DFT results

Zr₈O₃N (#12) by r2SCAN meta-GGA -> elastic constant (C44) 116 GPa, elastic constant (C55) 92.9 GPa, elastic constant (C66) 94.4 GPa, elastic constant (C15) -1.3 GPa, elastic constant (C25) -32.1 GPa, elastic constant (C35) 32.1 GPa
CsKPuBr6 (P-31c) by r²SCAN+rVV10 -> energy above hull 75 meV/atom, cohesive energy 3.37 eV/atom, density 3.90 g/cm³, formation energy with spin-orbit coupling -1.793 eV/atom